Computed values

At the ωB97M-V on a saddle from the learned potential OrbMol-v2 level, the oxidative addition reaction MoCl4 + N2H4 → Mo(NH2)2Cl4 in the gas phase (remark: not checked against measurements; DFT didn't confirm this saddle) shows a TS electronic energy relative to the isolated reactants (singlet surface, step 2 of 2) of 86.0 kJ/mol. According to PW6B95-D3(BJ) on a saddle from the learned potential OrbMol-v2, the oxidative addition reaction RhCl3 + NH3 → RhH(NH2)Cl3 in the gas phase (remark: not checked against measurements; DFT didn't confirm this saddle; a ground state's spin is unsure) has a singlet TS electronic energy with respect to the isolated reactants of 121.6 kJ/mol. According to PW6B95-D3(BJ) on a saddle from the learned potential OrbMol-v2, the abstraction reaction PtF6 + SiH3 → PtF5 + SiH3F in the gas phase (remark: not checked against measurements; DFT didn't confirm this saddle; strong spin-orbit coupling is left out) has a doublet transition-state energy without ZPE, relative to the free reactants of -464.7 kJ/mol. At the ωB97M-V on a saddle from the learned potential OrbMol-v2 level, the gas-phase ligand exchange Cu(acac)2 + AlCl3 → Cu(acac)Cl + Al(acac)Cl2 (acac: acetylacetonate) (remark: not checked against measurements; DFT didn't confirm this saddle) shows a doublet transition-state energy without ZPE, relative to the free reactants of -123.1 kJ/mol. At the ωB97M-V on a saddle from the learned potential OrbMol-v2 level, vapor-phase SiCl2 insertion into a bond of AlF3 producing Al(SiCl2F)F2 (remark: not checked against measurements; DFT didn't confirm this saddle) shows a TS electronic energy relative to the isolated reactants (singlet surface, step 2 of 2) of -58.7 kJ/mol. At the ωB97M-V on a saddle from the learned potential OrbMol-v2 level, the gas-phase oxidative addition Ru(PhEt) + CH3CH2I → Ru(C2H5)(PhEt)I (PhEt: ethylbenzene) (remark: not checked against measurements; DFT didn't confirm this saddle; backside and radical paths weren't searched) shows a singlet TS electronic energy with respect to the isolated reactants of -28.7 kJ/mol and a transition-state electronic energy relative to the separated reactants (triplet path) of -33.0 kJ/mol. According to PBE0-D3(BJ) on a saddle from the learned potential OrbMol-v2, the gas-phase ligand exchange MoOF4 + BH3 → MoH(O)F3 + BH2F (remark: not checked against measurements; DFT didn't confirm this saddle) has a TS electronic energy relative to the isolated reactants (singlet surface, step 2 of 2) of -53.4 kJ/mol. At the r2SCAN-D4 on a saddle from the learned potential OrbMol-v2 level, the oxidative addition reaction CuCl + SiH2Cl2 → Cu(SiH2Cl)Cl2 in the gas phase (remark: not checked against measurements; DFT didn't confirm this saddle) shows a singlet TS electronic energy with respect to the isolated reactants of -51.3 kJ/mol. At the r2SCAN-D4 on a saddle from the learned potential OrbMol-v2 level, the oxidative addition reaction IrH(PF3)3 + H2 → IrH3(PF3)3 in the gas phase (remark: not checked against measurements; DFT didn't confirm this saddle) shows a TS electronic energy relative to the isolated reactants (singlet surface, step 1 of 2) of -7.3 kJ/mol and a TS electronic energy relative to the isolated reactants (singlet surface, step 2 of 2) of -66.5 kJ/mol. At the r2SCAN-D4 on a saddle from the learned potential OrbMol-v2 level, the addition reaction MoO2F2 + CH4 → Mo(CH3O)(OH)F2 in the gas phase (remark: not checked against measurements; DFT didn't confirm this saddle) shows a singlet TS electronic energy with respect to the isolated reactants of 305.1 kJ/mol. According to ωB97M-V on a saddle from the learned potential OrbMol-v2, the abstraction reaction SiH2Cl2 + OH → SiHCl2 + H2O in the gas phase (remark: not checked against measurements; DFT didn't confirm this saddle) has a doublet transition-state energy without ZPE, relative to the free reactants of -3.0 kJ/mol. According to PBE0-D3(BJ) on a saddle from the learned potential OrbMol-v2, the gas-phase protolysis IrF6 + N2H4 → Ir(NH2NH)F5 + HF (remark: not checked against measurements; DFT didn't confirm this saddle; strong spin-orbit coupling is left out) has a transition-state electronic energy relative to the separated reactants (doublet path, step 2 of 2) of -64.0 kJ/mol. At the r2SCAN-D4 on a saddle from the learned potential OrbMol-v2 level, the gas-phase abstraction Pt(MeCp)(CH3)3 + Cl → Pt(MeCp)(CH2)(CH3)2 + HCl (remark: not checked against measurements; DFT didn't confirm this saddle) shows a doublet transition-state energy without ZPE, relative to the free reactants of -71.6 kJ/mol. According to ωB97M-V on a saddle from the learned potential OrbMol-v2, the gas-phase insertion CrO2Cl2 + SiH2 → CrO2(SiH2Cl)Cl (remark: not checked against measurements; DFT didn't confirm this saddle) has a TS electronic energy relative to the isolated reactants (singlet surface, step 1 of 2) of -84.0 kJ/mol and a TS electronic energy relative to the isolated reactants (singlet surface, step 2 of 2) of -244.4 kJ/mol. According to PBE0-D3(BJ) on a saddle from the learned potential OrbMol-v2, the oxidative addition reaction Ru(C6H6) + CH3CH2I → Ru(C2H5)(C6H6)I in the gas phase (remark: not checked against measurements; DFT didn't confirm this saddle; backside and radical paths weren't searched) has a singlet TS electronic energy with respect to the isolated reactants of -36.6 kJ/mol and a transition-state electronic energy relative to the separated reactants (triplet path) of -48.2 kJ/mol. According to PBE0-D3(BJ) on a saddle from the learned potential OrbMol-v2, the gas-phase reaction MoO2Br2 + SiH(OSiH3)3 → Mo(OSi(OSiH3)3)(OH)Br2 (second reactant: a molecular model of a hydride; surface modeled: silica) (remark: not checked against measurements; DFT didn't confirm this saddle) has a transition-state electronic energy relative to the separated reactants (triplet path) of 194.1 kJ/mol. According to PBE0-D3(BJ) on a saddle from the learned potential OrbMol-v2, the gas-phase proton-transfer reaction IrF6 + HCl → IrClF5 + HF (remark: not checked against measurements; DFT didn't confirm this saddle; strong spin-orbit coupling is left out) has a transition-state electronic energy relative to the separated reactants (quartet path, step 1 of 2) of 22.6 kJ/mol. According to PW6B95-D3(BJ) on a saddle from the learned potential OrbMol-v2, vapor-phase SiF2 insertion into a bond of TiBr4 producing Ti(SiBrF2)Br3 (remark: not checked against measurements; DFT didn't confirm this saddle) has a TS electronic energy relative to the isolated reactants (singlet surface, step 1 of 2) of -14.2 kJ/mol and a TS electronic energy relative to the isolated reactants (singlet surface, step 2 of 2) of -50.2 kJ/mol. According to PBE0-D3(BJ) on a saddle from the learned potential OrbMol-v2, the oxidative addition reaction CuCl + CH3OH → CuH(CH3O)Cl in the gas phase (remark: not checked against measurements; DFT didn't confirm this saddle) has a singlet TS electronic energy with respect to the isolated reactants of 113.9 kJ/mol. At the PW6B95-D3(BJ) on a saddle from the learned potential OrbMol-v2 level, the gas-phase ligand exchange HfF4 + Al(C2H5)3 → Hf(C2H5)F3 + Al(C2H5)2F (remark: not checked against measurements; DFT didn't confirm this saddle) shows a TS electronic energy relative to the isolated reactants (singlet surface, step 1 of 2) of -100.9 kJ/mol. At the PBE0-D3(BJ) on a saddle from the learned potential OrbMol-v2 level, the metathesis reaction MoO2I2 + BH3 → MoH(O)2I + BH2I in the gas phase (remark: not checked against measurements; DFT didn't confirm this saddle) shows a TS electronic energy relative to the isolated reactants (singlet surface, step 2 of 2) of -33.2 kJ/mol. At the ωB97M-V on a saddle from the learned potential OrbMol-v2 level, the oxidative addition reaction CuCl + SiH4 → CuH(SiH3)Cl in the gas phase (remark: not checked against measurements; DFT didn't confirm this saddle) shows a transition-state electronic energy relative to the separated reactants (triplet path) of 329.5 kJ/mol. According to PBE0-D3(BJ) on a saddle from the learned potential OrbMol-v2, the abstraction reaction Si2H6 + Br → SiH3SiH2 + HBr in the gas phase (remark: not checked against measurements; DFT didn't confirm this saddle) has a doublet transition-state energy without ZPE, relative to the free reactants of -30.6 kJ/mol. According to PBE0-D3(BJ) on a saddle from the learned potential OrbMol-v2, the gas-phase ligand exchange Ru(dmpd)2 + AlH3 → RuH(dmpd) + AlH2(dmpd) (dmpd: 2,4-dimethylpentadienyl) (remark: not checked against measurements; DFT didn't confirm this saddle) has a TS electronic energy relative to the isolated reactants (singlet surface, step 2 of 2) of -84.1 kJ/mol. At the r2SCAN-D4 on a saddle from the learned potential OrbMol-v2 level, the gas-phase reaction SiCl(CH3)3 + Si(OCH3)(OSiH3)3 → Si(CH3)3(OSi(OSiH3)3) + CH3Cl (second reactant: a molecular model of a methoxy group; surface modeled: silica) (remark: not checked against measurements; DFT didn't confirm this saddle) shows a TS electronic energy relative to the isolated reactants (singlet surface, step 1 of 2) of 118.5 kJ/mol. At the ωB97M-V on a saddle from the learned potential OrbMol-v2 level, the reaction MoOCl4(g) + Si2H6(g) → MoO(SiH3)Cl3(g) + SiH3Cl(g) (remark: not checked against measurements; DFT didn't confirm this saddle) shows a singlet TS electronic energy with respect to the isolated reactants of 159.7 kJ/mol. According to ωB97M-V on a saddle from the learned potential OrbMol-v2, the gas-phase insertion TiI4 + SiCl2 → Ti(SiCl2I)I3 (remark: not checked against measurements; DFT didn't confirm this saddle) has a TS electronic energy relative to the isolated reactants (singlet surface, step 1 of 2) of -19.5 kJ/mol and a TS electronic energy relative to the isolated reactants (singlet surface, step 2 of 2) of -77.3 kJ/mol.